First-principles data

Crystal; Theory; Remark; Formation energy w.r.t. H2O(g) + CH4(g) + H2(g) [eV]
OC(O)CC(O)O/Ir(100) adsorption system; r2SCAN+rVV10//rev-vdW-DF2; the same calculation in rev-vdW-DF2 missed its lab check; 4.86